Ga2AlPAs2 (space group Imm2), (010) surface, 7.9 Å film by vdW-DF2 (remark: doubtful: it includes the strain energy of another functional's geometry) → surface formation energy 0.68 J/m2
B2 Co1 Nb1 (space group Pnma), (010) surface plane, film 6.3 angstroms in thickness by r²SCAN → electron work function 4.49 eV
Co2 Fe6 Ni1 Pt1 (space group P4mm), manganese-on-iron substitution (next to 4 Fe and 4 Ni), 8.33% Mn doping by r²SCAN → mean density of states in a window of roughly ±0.4 eV centred on E$_F$ 0.533 states/eV per atom, spin polarisation in the vicinity of the Fermi level -50.83 %, net spin magnetisation per cell 45.15 Bohr magnetons, maximum local spin moment 3.503 Bohr magnetons
Ru1 Sc2 Zn4 (space group P4/nmm), gallium-on-zinc substitution, 1 out of 16 by HSE → mean density of states in a window of roughly ±0.4 eV centred on E$_F$ 0.216 states/eV per atom
As1 In2 P1 (space group Pmn2$_1$), (010) surface plane, film 17.0 angstroms in thickness by GGA-PBEsol → surface formation energy 0.56 J/m2
Sr2CeO4 (space group Pbam), (010) surface, 10.3 Å film by r²SCAN → electron affinity (EA) 1.81 eV
TaCo8 (space group I4/mmm), neutral Co vacancy (next to 10 Co and 2 Ta), 27-atom cell by BEEF-vdW → mean density of states in a window of roughly ±0.4 eV centred on E$_F$ 1.168 states/eV per atom, spin polarisation in the vicinity of the Fermi level -64.75 %, net spin magnetisation per cell 29.97 Bohr magnetons, maximum local spin moment 1.535 Bohr magnetons
NdNi2P2 (space group I4/mmm), (100) surface, 3.9 Å film by r²SCAN → mean density of states in a window of roughly ±0.2 eV centred on E$_F$ 0.928 states/eV per atom, spin polarisation in the vicinity of the Fermi level 50.89 %, maximum local spin moment 3.422 Bohr magnetons
SrCaSiO4 (space group P21/m) by HSE → theoretical largest E$_g$ near the Fermi energy 6.273 eV, theoretical energy separation between the highest filled and lowest empty states 6.273 eV
MgZr3 (space group Pmmn), (001) surface, 11.0 Å film by HSE12s (remark: doubtful: it includes the strain energy of another functional's geometry) → surface formation energy 1.42 J/m2
Ge1 Ni3 Pd1 Si3 (space group Pm) by GAM → mean density of states in a window of roughly ±0.4 eV centred on E$_F$ 0.315 states/eV per atom
Al3 As4 In1 (space group I2$_1$2$_1$2$_1$), neutral lithium at an interstitial site, 32 atoms per supercell, pure elements as reference by r²SCAN → formation enthalpy 0.51 eV
Au6 La1 (space group C2/c), (100) surface plane, film 7.7 angstroms in thickness by GGA-PBEsol → electron work function 4.74 eV
CrFe2Pt9 (space group P4/mmm), neutral Cr-on-Fe antisite, 48-atom cell, from the pure elements by GGA-PBEsol (remark: not the ground state) → formation enthalpy -0.18 eV
C1 Nb1 Ti2 (space group C2/m), (110) surface plane, film 10.3 angstroms in thickness by GGA-PBEsol → surface formation energy 2.48 J/m2
Fe4Si5Ge3 (space group C2) by PET-OMat-S (machine-learned potential) → transverse wave speed c$_T$ in a polycrystalline solid 3.420 km/s, elastic Debye temperature θ$_D$ 454.1 K